DFT results

formula  space group  system  functional  remark  result  experiment
Zr6IrSb2  P-62m  -  BEEF-vdW  -  electronic density of states near the Fermi level (within about 0.4 eV) 0.839 states/eV per atom  -
cesium tetrafluoroborate  Pnma  (001) surface plane, 11.5 Å thick film  r2SCAN  -  EA 0.5 eV  -
Co2Pt6Cu5Ni3  C2  -  MACE-MPA-0 (machine-learned potential)  -  polycrystalline shear modulus in the Voigt-Reuss-Hill approximation 70.20 GPa; Young's modulus (Voigt–Reuss–Hill average) 187.0 GPa; maximum phonon frequency at Γ (simulation cell) 234.4 cm^-1; ν_VRH 0.332; longitudinal wave velocity of the polycrystalline aggregate 4.458 km s⁻¹; transverse sound velocity v_t of the polycrystalline aggregate 2.235 km s⁻¹  -
Ni3Au4  I4/mmm  neutral Ni vacancy (13-fold site), 35-atom cell  r2SCAN  -  mean radial displacement of the defect's first coordination shell (positive outward) -0.069 Å; maximum host-atom displacement 0.226 Å  -
RuCuAl4  I4/mmm  neutral Al vacancy, 24-atom cell  PBEsol  -  electronic density of states near the Fermi level (within about 0.4 eV) 0.451 states/eV per atom  -
Ca2BiS  R-3m  (11-20) surface plane, 4.0 Å thick film  r2SCAN  doubtful  electronic density of states near the Fermi level (within about 0.2 eV) 0.087 states/eV per atom  -
cesium tetrachloroaluminate  Pnma  neutral Al monovacancy, supercell size: 24 atoms, reference: pure elements  PBEsol  doubtful: the cell, or its vacuum, may be too small for this result  defect formation enthalpy ΔH_f 7.6 eV  -
SnPtSe4  P-3m1  W dopant on a Sn site, 1/4 substitution  r2SCAN+rVV10  -  electronic density of states near the Fermi level (within about 0.4 eV) 0.284 states/eV per atom  -
YScO4  Cm  (010) surface plane, 3.5 Å thick film  vdW-DF3-opt1  doubtful: it includes the strain energy of another functional's geometry  surface energy per unit area 1.4 J/m^2  -
KNa2VO4  -  (100)-oriented slab, ~14 Å thick, indexed on the ordered crystal's axes  HSE06  -  ionization energy 7.2 eV  -
ZrAuZn2  Fm-3m  (110) surface plane, 6.7 Å thick film  optB88-vdW  doubtful: it includes the strain energy of another functional's geometry  surface energy per unit area 1.3 J/m^2  -
tellurium trioxide  P6322  Nb dopant on a Te site, 1/12 substitution  PBEsol  -  M_tot per cell 0.997 Bohr magnetons; largest local spin magnetic moment μ_spin 0.075 Bohr magnetons  -
VPdS2  P-6m2  (11-20) surface plane, 7.7 Å thick film  HSE06  -  electronic density of states near the Fermi level (within about 0.2 eV) 0.443 states/eV per atom  -
Zr2Pt2Ga  C2/c  (100) surface plane, 13.3 Å thick film  HSE06  -  electronic density of states near the Fermi level (within about 0.2 eV) 0.529 states/eV per atom  -
ScHfSn  -  (100)-oriented slab, approximately 8 Å in thickness, {110}-oriented in the parent tetragonal frame, zirconium in place of the outermost scandium  LDA  -  work function 4.1 eV  -
RhNbO4  P2/c  (001) surface plane, 5.1 Å thick film  vdW-DF-cx  -  EA 5.3 eV  -
Li2Ni13Au5  I-4  well-separated dopants  PBEsol+DMFT  -  largest screened d-shell local moment in the paramagnetic phase 0.396 Bohr magnetons; maximum instantaneous local moment of a d shell 1.020 Bohr magnetons  -
Ta3B4  Immm  P substituting for B (9-fold site), 1 in 20  r2SCAN  -  lattice constant a 3.162 Å; cell length b 3.302 Å; c lattice constant 14.05 Å; mean dopant–neighbour distance over the 2 closest atoms 2.013 Å; ΔV_atom/V_atom 1.726 %  -
BN  F-43m  Mn substituting for B, 1 in 27  HSE06  doubtful  calculated maximum bandgap in the neighbourhood of the Fermi energy 1.504 eV  undoped BN (zincblende, F-43m): band gap 6.4 eV (300 K, indirect)
Sn4SbP2  R-3m  Bi dopant on a Sn site (6-fold site), 1/16 substitution  PET-MAD-S 1.6 (machine-learned potential)  -  substitution energy E_sub 0.1 eV  -
CaLa3Fe4O12  Pm  neutral O monovacancy (site 2 of 8), 40-atom simulation cell  HISS  -  M_tot per cell 40 Bohr magnetons; largest local spin magnetic moment μ_spin 4.227 Bohr magnetons  -
Ge2Si  C2  (100) surface plane, H-terminated 8.3 Å slab  SG4  -  ionization energy 4.9 eV  -
HfGeN2O  Cm  -  PBEsol  -  lattice constant a 11.38 Å; cell length b 3.215 Å; c lattice constant 5.395 Å  -
NiCu5Al6  Cmmm  neutral Cu monovacancy (site 2 of 3), 36-atom simulation cell  AM05  -  electronic density of states near the Fermi level (within about 0.4 eV) 0.231 states/eV per atom  -
Cu2InAlTe4  I-42m  -  r2SCAN+SOC  -  calculated band gap E_g 0.5 eV  -
Hg3STe2  Imm2  (100) surface, 4.5 Å film  vdW-DF-cx  doubtful: it includes the strain energy of another functional's geometry  surface energy per unit area 0.2 J/m^2  -
CdSrCa3O5  Cm  -  PBEsol+D3  doubtful: it includes the strain energy of another functional's geometry  formation energy -2.8 eV/atom  -
Sc3ZnAl2  P4/mmm  -  r2SCAN  -  lattice constant a 3.303 Å; c lattice constant 10.43 Å  -
Ni2In3  P-3m1  Fe dopant on an In site (11-fold site), 1/18 substitution  r2SCAN  doubtful  M_tot per cell 3.68 Bohr magnetons  -
perovskite-type cadmium metagermanate  -  Bi dopant on a Ge site, 1/8 substitution  LDA  doubtful: the moment doesn't fit the electron count, so bands are partly filled on this k-mesh  calculated maximum bandgap in the neighbourhood of the Fermi energy 1.155 eV; calculated ε(lowest unoccupied) − ε(highest occupied) 0.000 eV  -
Al5Sb3Te3  Pm  P dopant on a Te site (2-fold site), 1/9 substitution  r2SCAN  -  calculated maximum bandgap in the neighbourhood of the Fermi energy 0.783 eV; calculated ε(lowest unoccupied) − ε(highest occupied) 0.783 eV  -
BaTiBi3  P63/mmc  Sr dopant on a Ba site, 1/6 substitution  BEEF-vdW  doubtful: it includes the strain energy of another functional's geometry  substitution energy E_sub 0.5 eV  -